HSEsol predicts that a Sc atom occupying a Sn lattice site in Bi₂SnZn (I4̄2d) (1 of 8 replaced) has a density of states within about 0.4 eV of the Fermi level of 0.187 states/eV per atom. GGA-PBEsol predicts that a (100) surface slab of Ni₄Pt₂Co₃ (~11 Å thick, indexed on the ordered crystal's axes) has a density of states within about 0.2 eV of the Fermi level of 1.254 states/eV per atom, a spin polarisation near the Fermi level of -68.91 % and a largest spin moment on one atom of 2.013 μB. N12 predicts that the CdGePAs (0 1 0) surface (Cc) (thickness t = 8.2 Å) has a computed band gap of 0.84 eV. PET-OMat-S (machine-learned potential) predicts that GaAl₃S₄Se₂ (Cm) has a shear modulus (Hill average) of 21.28 GPa, a Young's modulus (Hill average) of 50.71 GPa, a highest zone-centre vibration of the computed cell of 472.5 cm⁻¹, an energy of mixing from Ga2S2Se and Al2S2Se in the I41md structure of 0.632 meV/atom, a Poisson's ratio (Hill average) of 0.192 and a longitudinal speed of sound in a polycrystal of 4.411 km/s.